{"formula": "MgAg2SiS4", "sg": "Pmn2_1, orthorhombic", "xc": "r²SCAN", "average high-frequency dielectric constant": 5.209, "polarization-averaged long-wavelength refractive index": 2.282}
{"formula": "Mg2Zn3O5 (magnesium zinc oxide)", "sg": "R3m, rhombohedral", "xc": "GGA-PBEsol", "remark": "doubtful", "average high-frequency dielectric constant": 4.151, "polarization-averaged long-wavelength refractive index": 2.037}
{"formula": "TaAlSeCl4", "sg": "C2", "case": "on the lattice of TaGaSeCl4", "xc": "r²SCAN", "remark": "doubtful", "average high-frequency dielectric constant": 5.244, "polarization-averaged long-wavelength refractive index": 2.290}
{"formula": "AuPO4", "sg": "C2/c, monoclinic", "xc": "r²SCAN", "average high-frequency dielectric constant": 3.867, "polarization-averaged long-wavelength refractive index": 1.966}
{"formula": "MgZn2SeTeS", "sg": "Cm, monoclinic", "xc": "GGA-PBEsol", "remark": "doubtful", "average high-frequency dielectric constant": 6.741, "polarization-averaged long-wavelength refractive index": 2.596}
{"formula": "RbNa2CuS2 (rubidium sodium copper sulfide)", "sg": "I4/mmm, tetragonal", "xc": "r2SCAN+D4", "average high-frequency dielectric constant": 3.377, "polarization-averaged long-wavelength refractive index": 1.838, "birefringence (ne − no)": 0.180}
{"formula": "Pb2AuI7 (lead gold iodide)", "sg": "P-1, triclinic", "xc": "r²SCAN", "remark": "doubtful", "average high-frequency dielectric constant": 6.902, "polarization-averaged long-wavelength refractive index": 2.627}
{"formula": "NaBr", "sg": "P42/mnm", "xc": "GGA-PBEsol", "average high-frequency dielectric constant": 2.282, "polarization-averaged long-wavelength refractive index": 1.511, "birefringence (ne − no)": -0.001, "expt.": "NaBr (B1, Fm-3m): refractive index = 1.6412 (at 589 nm); NaBr (NaCl type, Fm-3m): electronic permittivity = 2.62"}
{"formula": "La4YLiS8 (lanthanum yttrium lithium sulfide)", "sg": "I-4, tetragonal", "xc": "r²SCAN", "average high-frequency dielectric constant": 6.912, "polarization-averaged long-wavelength refractive index": 2.629, "birefringence (ne − no)": 0.043}
{"formula": "NaYRuH6 (sodium yttrium ruthenium hydride)", "sg": "F-43m, cubic", "xc": "LDA", "average high-frequency dielectric constant": 5.551, "polarization-averaged long-wavelength refractive index": 2.356, "birefringence (ne − no)": 0.000}
{"formula": "La2Hf2O7", "sg": "C2/m", "xc": "r²SCAN", "average high-frequency dielectric constant": 3.495, "polarization-averaged long-wavelength refractive index": 1.869}
{"formula": "Li2AgPS4", "sg": "I-42m, tetragonal", "xc": "r2SCAN+D4", "average high-frequency dielectric constant": 4.932, "polarization-averaged long-wavelength refractive index": 2.221, "birefringence (ne − no)": -0.180}
{"formula": "Y3Ag4InS8", "sg": "C2/m", "xc": "GGA-PBEsol", "remark": "doubtful", "average high-frequency dielectric constant": 6.350, "polarization-averaged long-wavelength refractive index": 2.520}
{"formula": "MgGa2HfO6 (magnesium gallium hafnium oxide)", "sg": "R3, rhombohedral", "xc": "GGA-PBEsol", "average high-frequency dielectric constant": 4.314, "polarization-averaged long-wavelength refractive index": 2.077, "birefringence (ne − no)": -0.050}
{"formula": "Sr3Sc2O5Te", "sg": "P4/mmm", "xc": "r²SCAN", "average high-frequency dielectric constant": 4.653, "polarization-averaged long-wavelength refractive index": 2.157}
{"formula": "NaAgAl2S2Te2", "sg": "C2, monoclinic", "xc": "GGA-PBEsol", "average high-frequency dielectric constant": 6.447, "polarization-averaged long-wavelength refractive index": 2.539}
{"formula": "TiSi3C4", "sg": "P-4m2, tetragonal", "xc": "GGA-PBEsol", "remark": "doubtful", "average high-frequency dielectric constant": 9.882, "polarization-averaged long-wavelength refractive index": 3.144}
{"formula": "Na2SrSbF", "sg": "P4/mmm, tetragonal", "xc": "AK13", "average high-frequency dielectric constant": 5.479, "polarization-averaged long-wavelength refractive index": 2.341}
{"formula": "CsZnSbCl6", "sg": "P312, trigonal", "xc": "r²SCAN", "average high-frequency dielectric constant": 2.971, "polarization-averaged long-wavelength refractive index": 1.724, "birefringence (ne − no)": -0.188}
{"formula": "LuSbO3", "sg": "R3m, rhombohedral", "xc": "GGA-PBEsol", "average high-frequency dielectric constant": 4.208, "polarization-averaged long-wavelength refractive index": 2.051, "birefringence (ne − no)": -0.073}
{"formula": "BeLiVO4 (beryllium lithium vanadium oxide)", "sg": "I-4, tetragonal", "case": "+1.5% isotropic strain within the (100) plane", "xc": "r2SCAN+D3(BJ)-ATM", "average high-frequency dielectric constant": 3.320, "polarization-averaged long-wavelength refractive index": 1.822}
{"formula": "BaSrICl3", "sg": "R3m, rhombohedral", "xc": "GGA-PBEsol", "average high-frequency dielectric constant": 3.204, "polarization-averaged long-wavelength refractive index": 1.790, "birefringence (ne − no)": -0.007}
{"formula": "ZnAgGaTe3 (zinc silver gallium telluride)", "sg": "Cm, monoclinic", "xc": "HLE16", "remark": "doubtful", "average high-frequency dielectric constant": 7.511, "polarization-averaged long-wavelength refractive index": 2.741}
{"formula": "Rh4SbAs3Se4", "sg": "R3, rhombohedral", "xc": "GGA-PBEsol", "remark": "doubtful", "average high-frequency dielectric constant": 21.88, "polarization-averaged long-wavelength refractive index": 4.678}